Computed values

HSE06 hybrid DFT run on self-trapped hole center in the peroxide configuration (q = +2) in amorphous In-Ga-Zn oxide (1:1:2 cation ratio), on atoms within a few Å of an O site at the top of the valence band, originally bonded to Zn at 1.95 Å, Zn at 2.02 Å, In at 2.12 Å, In at 2.35 Å, Fermi level at the conduction band minimum, against the perfect film (remark: a learned potential made the glass; not checked against measurements, and a related check on crystals missed; one site in one model) finished: defect formation energy, q = +2 = 3.91 eV
rev-vdW-DF2 run on solid Ga2(C2H7N2)2H4 (C2H7N2 has SMILES CN(C)[NH-]), molecular crystal, space group Cc, 2 formula units per primitive cell finished: mean bond length ⟨d(Ga–N)⟩ = 2.028 Å, intermolecular d_min(N···H) = 2.12 Å, intermolecular d_min(C···H) = 2.74 Å, shortest intermolecular d(H···H) = 2.21 Å, shortest intermolecular d(Ga···Ga) = 4.07 Å
rev-vdW-DF2 run on Pt(CH2) adsorbed on Si-terminated PtSi(011) (axes b < a < c) finished: total net Bader charge summed over the adsorbate atoms = -1.00 e, Δφ on adsorption at 1.58 nm² per adsorbate = -0.13 eV, highest unscaled harmonic adsorbate frequency ω_max = 3017 cm^-1
HSE06 hybrid DFT run on O vacancy near the interface of m-HfO2(001) on a-SiO2, distance to interface 1 = 2.0 Å, in a-SiO2, Si coordination number 2 (remark: one site in one model; a nearby site is lower; a lower state of another sort isn't counted; this method missed its lab check; includes rebonding) finished: total mass-weighted displacement, +2/0 = 19.1 amu^½ Å
PBEsol ΔSCF on r2SCAN+rVV10 geometries run on hydroxylated m-HfO2(-111) with terminal and bridging OH coverages of 2.3 and 2.3 nm⁻², surface O atom (bonded to H and 2 Hf; 0.3 Å below the adsorbate-free surface's top heavy atom) beside the adsorbed product of the step O-H* + SiMe3(NMe2) → O-SiMe3* + HNMe2, adsorbed at an areal density of 0.76/nm² (remark: its lab check passed, but had no case like this; the product may have lower forms) finished: O 1s binding energy (referenced to the vacuum level of the adsorbate-free surface, calibrated to one measured line) = 536.32 eV, EB(O 1s) − EB(substrate O 1s) = 0.97 eV
scalar-relativistic Hartree-Fock run on Hf–Hf pair (neutral atoms, isolated), lowest electronic state found, relative to the separated-atom limit (remark: not checked against measurements) finished: V(r = 0.9 Å) = 434.9 eV, V(r = 1 Å) = 260.5 eV
r2SCAN meta-GGA run on +2 charge state of a peroxide created by self-trapping of holes in a-In-Zn-O (In-to-Zn ratio of 1 to 1), on atoms within a few Å of an O site at the top of the valence band, originally bonded to Zn at 1.97 Å, Zn at 2.05 Å, In at 2.15 Å, In at 2.19 Å (remark: a learned potential made the glass; not checked against measurements, and a related check on crystals missed; a single hole may be bound too weakly; one site in one model; includes a lasting rearrangement of the glass; a lower form of another sort isn't counted; the holes would rather be in the valence band) finished: effective correlation energy U = -0.64 eV
r2SCAN+rVV10 run on CF3COOH on the 2×1 reconstructed Si(100) surface terminated by one H per dimer atom, coverage 0.85 per nm², reacted: 1 of its O on 1 Si, 1 of its C on 1 Si, inserted into a surface bond, and in the surface 1 Si-Si bond opened (remark: not checked against measurements; other products may be lower) finished: E_ads for reactive adsorption from the gas phase (negative if exothermic) = -1.09 eV